First-principles data

compound & system & theory & remark & result \\
\hline
aminated monoclinic HfO$_2$(001) with 3.8 × 10¹⁴ cm⁻² bridging NH$_2$ and 3.8 × 10¹⁴ cm⁻² bridging OH & reaction N-H* + HfCl4 → N-HfCl3* + HCl at a full inhibitor layer of butanethiol (bound by BuSH + NH2* → C4H9S* + NH3; 3.8 per nm²), less one molecule per cell,, 1.06 nm² supercell, gas pressure 10 Pa & transition-state theory on HSE06-D3(BJ)//r2SCAN+rVV10 & not checked against measurements; an unconfirmed saddle; the slab has a lower form; with estimated vibrations & log k (base 10, k in s⁻¹) for the surface reaction from the adsorbed state at 250 °C -8.5 \\
TiN (100), bare & reaction SiMe2(nOct)(NMe2) → C12H28NSi* + H* (by C-H scission, with the H going to the surface's N; SiMe2(nOct)(NMe2) = (dimethylamino)dimethyl(octyl)silane), supercell area of 1.78 nm² & optB88-vdW//r2SCAN+rVV10 & r2SCAN+rVV10 missed its lab check on barriers; crowded by its periodic images & barrier height measured from the adsorbed state 1.27 eV; TS energy relative to separated reactants -0.65 eV \\
bare Ru(0001) & bis(2,4-dimethylpentadienyl)ruthenium adsorbed on a full inhibitor layer of (dimethylamino)trimethylsilane (bound by SiMe3(NMe2) → SiC5H14N* + ½ H2; 1.9 per nm²), 1.57 nm² cell, gas at 10 Pa & transition-state theory on rev-vdW-DF2//r2SCAN+rVV10 & not checked against measurements; with estimated vibrations & log10 θ$_{eq}$ of the intact molecule at 250 °C, neglecting reactions -10.1 \\
amorphous SiO$_2$ with 4.1 OH/nm² & reaction Co(CO)3(NO) → Co(CO)2(NO)* + CO, 1.45 nm² supercell, gas pressure 10 Pa & transition-state theory on r2SCAN+rVV10 & this method missed its lab check on sticking probabilities; one patch of a glass that a learned potential made; the slab has a lower form & Arrhenius activation energy for reaction from the adsorbed state (250 °C) 1.56 eV; log10 A (s⁻¹), reaction from the adsorbed state, 250 °C 14.4; log k (base 10, k in s⁻¹) for the surface reaction from the adsorbed state at 250 °C -0.7; log10 of the reverse rate constant in s⁻¹ at 250 °C 10.5; log10 of the reaction probability at 250 °C -12.6 \\